Simulation summary

According to r²SCAN, Ba<sub>5</sub>PtAu<sub>2</sub>O (space group Cmc2<sub>1</sub>) has a plasma frequency ω<sub>p</sub> of 1.57 eV, a Fermi velocity v<sub>F</sub> (rms) of 2.59 ×10⁵ m/s, a resistivity–mean free path product (ρλ) of 54.7 ×10⁻¹⁶ Ω m², a plasma frequency along the direction where it is lowest of 1.50 eV, a plasma frequency along the direction where it is highest of 1.61 eV and a resistivity–mean free path product along the best axis of 48.4 ×10⁻¹⁶ Ω m².
According to r²SCAN, Ni4Rh4Zn (space group I4/mmm) has a plasma frequency ω<sub>p</sub> of 4.74 eV, a Fermi velocity v<sub>F</sub> (rms) of 3.87 ×10⁵ m/s, a resistivity–mean free path product (ρλ) of 11.1 ×10⁻¹⁶ Ω m², a plasma frequency along the direction where it is lowest of 4.71 eV, a plasma frequency along the direction where it is highest of 4.75 eV and a resistivity–mean free path product along the best axis of 10.8 ×10⁻¹⁶ Ω m².
At the r2SCAN+rVV10 level, Cu<sub>2</sub>SeBr<sub>3</sub> (space group C2/m) shows a plasma frequency ω<sub>p</sub> of 1.44 eV, a Fermi velocity v<sub>F</sub> (rms) of 2.26 ×10⁵ m/s, a resistivity–mean free path product (ρλ) of 60.1 ×10⁻¹⁶ Ω m², a plasma frequency along the direction where it is lowest of 0.51 eV, a plasma frequency along the direction where it is highest of 2.34 eV and a resistivity–mean free path product along the best axis of 23.3 ×10⁻¹⁶ Ω m².
At the r²SCAN level, LaPdAuGe<sub>2</sub> (space group P4/nmm) shows a plasma frequency ω<sub>p</sub> of 4.97 eV, a Fermi velocity v<sub>F</sub> (rms) of 7.23 ×10⁵ m/s, a resistivity–mean free path product (ρλ) of 15.0 ×10⁻¹⁶ Ω m², a plasma frequency along the direction where it is lowest of 3.99 eV, a plasma frequency along the direction where it is highest of 5.40 eV and a resistivity–mean free path product along the best axis of 12.9 ×10⁻¹⁶ Ω m².
At the r²SCAN level, Ti5MoPd4 (space group P4/mmm) shows a plasma frequency ω<sub>p</sub> of 3.64 eV, a Fermi velocity v<sub>F</sub> (rms) of 2.99 ×10⁵ m/s, a resistivity–mean free path product (ρλ) of 12.0 ×10⁻¹⁶ Ω m², a plasma frequency along the direction where it is lowest of 2.86 eV, a plasma frequency along the direction where it is highest of 3.98 eV and a resistivity–mean free path product along the best axis of 10.2 ×10⁻¹⁶ Ω m².
At the r²SCAN level, Y<sub>4</sub>CuS<sub>2</sub> (space group Cmcm) shows a plasma frequency ω<sub>p</sub> of 2.10 eV, a Fermi velocity v<sub>F</sub> (rms) of 2.94 ×10⁵ m/s, a resistivity–mean free path product (ρλ) of 35.6 ×10⁻¹⁶ Ω m², a plasma frequency along the direction where it is lowest of 1.60 eV, a plasma frequency along the direction where it is highest of 2.82 eV and a resistivity–mean free path product along the best axis of 22.0 ×10⁻¹⁶ Ω m².
According to r²SCAN, CoIrGe (space group Pnma) has a plasma frequency ω<sub>p</sub> of 3.48 eV, a Fermi velocity v<sub>F</sub> (rms) of 3.54 ×10⁵ m/s, a resistivity–mean free path product (ρλ) of 16.5 ×10⁻¹⁶ Ω m², a plasma frequency along the direction where it is lowest of 3.00 eV, a plasma frequency along the direction where it is highest of 3.76 eV and a resistivity–mean free path product along the best axis of 14.4 ×10⁻¹⁶ Ω m².
According to r²SCAN, SrMg<sub>2</sub>In<sub>4</sub> (space group I4/mmm) has a plasma frequency ω<sub>p</sub> of 5.61 eV, a Fermi velocity v<sub>F</sub> (rms) of 9.00 ×10⁵ m/s, a resistivity–mean free path product (ρλ) of 14.9 ×10⁻¹⁶ Ω m², a plasma frequency along the direction where it is lowest of 5.52 eV, a plasma frequency along the direction where it is highest of 5.66 eV and a resistivity–mean free path product along the best axis of 14.9 ×10⁻¹⁶ Ω m².
At the r²SCAN level, HfNb3Zn8 (space group P3m1) shows a plasma frequency ω<sub>p</sub> of 1.98 eV, a Fermi velocity v<sub>F</sub> (rms) of 2.14 ×10⁵ m/s, a resistivity–mean free path product (ρλ) of 29.5 ×10⁻¹⁶ Ω m², a plasma frequency along the direction where it is lowest of 1.69 eV, a plasma frequency along the direction where it is highest of 2.11 eV and a resistivity–mean free path product along the best axis of 27.1 ×10⁻¹⁶ Ω m².
At the r²SCAN level, Y<sub>12</sub>ZrIn<sub>3</sub> (space group P4/mmm) shows a plasma frequency ω<sub>p</sub> of 1.78 eV, a Fermi velocity v<sub>F</sub> (rms) of 2.10 ×10⁵ m/s, a resistivity–mean free path product (ρλ) of 37.0 ×10⁻¹⁶ Ω m², a plasma frequency along the direction where it is lowest of 1.77 eV, a plasma frequency along the direction where it is highest of 1.79 eV and a resistivity–mean free path product along the best axis of 35.6 ×10⁻¹⁶ Ω m².
At the r²SCAN level, LaYSc<sub>2</sub> (space group Amm2) shows a plasma frequency ω<sub>p</sub> of 1.83 eV, a Fermi velocity v<sub>F</sub> (rms) of 1.99 ×10⁵ m/s, a resistivity–mean free path product (ρλ) of 32.5 ×10⁻¹⁶ Ω m², a plasma frequency along the direction where it is lowest of 1.46 eV, a plasma frequency along the direction where it is highest of 2.21 eV and a resistivity–mean free path product along the best axis of 23.2 ×10⁻¹⁶ Ω m².
According to r²SCAN, Cu<sub>2</sub>AgAu<sub>2</sub> (space group P4/mbm) has a plasma frequency ω<sub>p</sub> of 6.46 eV, a Fermi velocity v<sub>F</sub> (rms) of 9.43 ×10⁵ m/s, a resistivity–mean free path product (ρλ) of 11.6 ×10⁻¹⁶ Ω m², a plasma frequency along the direction where it is lowest of 5.86 eV, a plasma frequency along the direction where it is highest of 7.53 eV and a resistivity–mean free path product along the best axis of 7.77 ×10⁻¹⁶ Ω m².
According to r²SCAN, ZrCu<sub>2</sub> (space group P6/mmm) has a plasma frequency ω<sub>p</sub> of 4.36 eV, a Fermi velocity v<sub>F</sub> (rms) of 5.11 ×10⁵ m/s, a resistivity–mean free path product (ρλ) of 13.9 ×10⁻¹⁶ Ω m², a plasma frequency along the direction where it is lowest of 4.17 eV, a plasma frequency along the direction where it is highest of 4.71 eV and a resistivity–mean free path product along the best axis of 12.0 ×10⁻¹⁶ Ω m².
At the r2SCAN+rVV10 level, La3P2S (space group P-3m1) shows a plasma frequency ω<sub>p</sub> of 3.67 eV, a Fermi velocity v<sub>F</sub> (rms) of 6.95 ×10⁵ m/s, a resistivity–mean free path product (ρλ) of 25.8 ×10⁻¹⁶ Ω m², a plasma frequency along the direction where it is lowest of 3.30 eV, a plasma frequency along the direction where it is highest of 3.85 eV and a resistivity–mean free path product along the best axis of 23.9 ×10⁻¹⁶ Ω m².
At the r2SCAN+U level, Ag3CrF7 (space group Cmmm) shows a plasma frequency ω<sub>p</sub> of 0.96 eV, a Fermi velocity v<sub>F</sub> (rms) of 1.10 ×10⁵ m/s, a resistivity–mean free path product (ρλ) of 63.4 ×10⁻¹⁶ Ω m², a plasma frequency along the direction where it is lowest of 0.84 eV, a plasma frequency along the direction where it is highest of 1.16 eV and a resistivity–mean free path product along the best axis of 48.3 ×10⁻¹⁶ Ω m².
At the r²SCAN level, MoNi9Ga2 (space group P4/mmm) shows a plasma frequency ω<sub>p</sub> of 2.26 eV, a Fermi velocity v<sub>F</sub> (rms) of 2.56 ×10⁵ m/s, a resistivity–mean free path product (ρλ) of 29.4 ×10⁻¹⁶ Ω m², a plasma frequency along the direction where it is lowest of 1.71 eV, a plasma frequency along the direction where it is highest of 2.49 eV and a resistivity–mean free path product along the best axis of 24.7 ×10⁻¹⁶ Ω m².